Computed values

compound; symmetry; system; theory; remark; ionization potential [eV]; lab value
orthorhombic Ba3BrGaS4 (011); No. 62; outermost layer Br, subsurface Ba, from the bulk band edges; hybrid DFT (HSE06); -; 4.96; -
hexagonal CaClHO (10-10); No. 186; outermost layer half a layer of O2H2, subsurface CaCl, from the bulk band edges; DFT (r2SCAN); -; 7.73; -
SnO2; Pbcn; (001) surface, ending in O over Sn, O, O, Sn, O, O and Sn, from the bulk band edges; DFT (r2SCAN); -; 8.17; SnO2 (P42/mnm): ionisation energy = 7.9 eV
monoclinic MnSO3·3H2O (001); -; outermost layer half a layer of H, subsurface half a layer of H and O, from the bulk band edges; hybrid DFT (HSE06); -; 6.27; -
cubic BaO4Sr3 (100); No. 221; outermost layer BaSrO2, subsurface Sr2O2, from the bulk band edges; DFT (r2SCAN); -; 2.78; -
triclinic K4O4Sn (-113); No. 2; outermost layer O, subsurface K, from the bulk band edges; DFT (r2SCAN); -; 4.41; -
rhombohedral S2TbTl (0001); No. 166; outermost layer half a layer of Tl, subsurface S, from the bulk band edges; hybrid DFT (HSE06); 4f levels left out; 4.16; -
monoclinic Ag2MnO4Zn (11-1); No. 10; outermost layer O, subsurface O and Ag2ZnMn, from the bulk band edges; r2SCAN+U; -; 5.40; -
triclinic Al4Ba3O9 (100); No. 2; outermost layer BaO, subsurface Ba, from the bulk band edges; hybrid DFT (HSE06); -; 5.64; -
monoclinic C2H2F3KO4S (101); No. 14; outermost layer F (out of KHSF), subsurface C (out of COF), half a layer of F, OF (out of COF), H, C, 2 O, O, KHSF, KHS (out of KHSF) and O, from the bulk band edges; hybrid DFT (HSE06); -; 8.37; -
tetragonal Al2Te4Zn (100); No. 82; outermost layer 2 Te, subsurface ZnAl2, from the bulk band edges; hybrid DFT (HSE06); -; 6.35; -
monoclinic CuO4Se (001); No. 11; outermost layer O (out of SeO), subsurface Se (out of SeO) and 2 O, from the bulk band edges; DFT (r2SCAN); -; 8.94; -
orthorhombic S4SnSr2 (110); No. 40; outermost layer S, subsurface 3 S, from the bulk band edges; hybrid DFT (HSE06); -; 7.13; -
tetragonal HfO2 (100); No. 137; outermost layer HfO2, subsurface HfO2, from the bulk band edges; hybrid DFT (HSE06); -; 6.64; -
tetragonal Bi2ClNdO4 (114); No. 123; outermost layer BiO2, subsurface NdCl, from the bulk band edges; DFT (r2SCAN); 4f levels left out; 5.72; -
Ag2ZnSiS4; Pc; (011) surface, ending in half a plane of Ag over S, from the bulk band edges; DFT (r2SCAN); -; 6.14; -
trigonal In2O6Te (11-20); No. 150; outermost layer 2 In, subsurface 2 O, from the bulk band edges; hybrid DFT (HSE06); -; 8.21; -
monoclinic C8H10K2N2Zn (11-1); No. 15; outermost layer H, subsurface half a layer of H, H and C, from the bulk band edges; r2SCAN+rVV10; -; 5.44; -
monoclinic Ba2O9P2V (100); No. 15; outermost layer O, subsurface O and Ba, from the bulk band edges; hybrid DFT (HSE06); -; 6.13; -
monoclinic F4V (100); No. 14; outermost layer F, subsurface F and V, from the bulk band edges; r2SCAN+U+rVV10; -; 8.99; -
pyrochlore Lu2O7Ru2 (110); -; outermost layer half a layer of O, subsurface half a layer of LuRu, half a layer of O and LuRuO3, from the bulk band edges; DFT (r2SCAN); -; 4.57; -
Ba4WN4Cl2; P21/m; (101) surface, ending in Cl (out of BaCl) over half a plane of Ba, Ba (out of BaCl) and BaN2Cl, from the bulk band edges; r2SCAN+rVV10; -; 3.55; -
monoclinic AgGa4InTe8 (001); No. 5; outermost layer Te, subsurface Ga, Te and Te, from the bulk band edges; r2SCAN+rVV10; -; 5.04; -
monoclinic FeSb2Se4 (001); No. 12; outermost layer Se, subsurface Sb, from the bulk band edges; r2SCAN+rVV10; -; 4.46; -